DFT results

| compound | space group | case | method | calculated energy band gap [eV] |
|---|---|---|---|---|
| BaRuZnP(100) | No. 129 | 4.0-Å-thick slab | DFT-HSE06 | 0.00 |